Computed values

According to GW (G0W0 from PBE), rhombohedral GeSi6Sn (space group No. 160) (at 3 gigapascals) has a calculated band gap of 0.53 eV.
At the HSE06 level, orthorhombic MnO4Se (space group No. 63) (remark: not the ground state) shows a calculated band gap of 2.40 eV.